DFT results

At the DFT (PBE) level, YCo4P12 (space group Im-3) shows a largest local magnetic moment (spin contribution) of 0.000 μ_B.

At the r2SCAN meta-GGA level, CuCrO2F2 (space group P21/m) shows a largest local magnetic moment (spin contribution) of 2.100 μ_B.

At the HSE03 level, FeSe (space group Cmme) shows a largest local magnetic moment (spin contribution) of 3.053 μ_B.

According to r2SCAN meta-GGA, Mn2VPO7 (space group Cm) has a largest local magnetic moment (spin contribution) of 4.500 μ_B.

According to HSE03, CrTaN2 (space group Cm) (remark: not the ground state) has a largest local magnetic moment (spin contribution) of 2.690 μ_B.

At the PBE+U level, CdFeSi2O6 (space group C2/c) shows a largest local magnetic moment (spin contribution) of 3.760 μ_B.

According to DFT (PBE), a 2D form of Cr2F3Cl3 (uniaxially strained in-plane by +1.6%, normal to a shortest lattice vector) has a largest local magnetic moment (spin contribution) of 3.046 μ_B.

At the LDA+U level, SrEu3O4 (space group Pm-3m) shows a largest local magnetic moment (spin contribution) of 6.734 μ_B.

At the PBE+U level, ScVGe2O7 (space group Cmme) shows a largest local magnetic moment (spin contribution) of 1.880 μ_B.

According to DFT (PBE), KCo4Sb12 (space group Im-3) has a largest local magnetic moment (spin contribution) of 0.000 μ_B.

Experiment gives SrRuO3 (perovskite, Pnma) an ordered moment of 1.4 μB (for Ru, neutron diffraction). At the HSEsol level, SrRuO3 (space group Imma) shows a largest local magnetic moment (spin contribution) of 1.168 μ_B.

According to r2SCAN meta-GGA, Sr8RuMn3O16 (space group I4/mmm) has a largest local magnetic moment (spin contribution) of 3.250 μ_B.